{"formula": "P-421c Pd4S(110) on C2/c SrGeO3(11-1)", "xc": "r²SCAN+rVV10", "remark": "this method failed a lab check: work of separation", "work of separation [J m⁻²]": 0.90}
{"formula": "trigonal HfSe2(0001) covered by monoclinic CoGe(100)", "xc": "r²SCAN+rVV10", "remark": "this method failed a lab check: work of separation", "work of separation [J m⁻²]": 0.54}